Simulation summary

Ba2TaMoO6 [P42/mmc]; r2SCAN; volume per atom 13.7 Å^3/atom
Rb4CoO2F3 [P21]; r2SCAN; E_form -2.22 eV per atom